DFT results

compound & method & remark & defect formation energy at the boundary minus that of the same defect in bulk NiSi [eV] \\
\hline
interstitial H atom diffusing along the (111) twin boundary of MnP-prototype NiSi & r²SCAN & not checked against measurements & -0.81 \\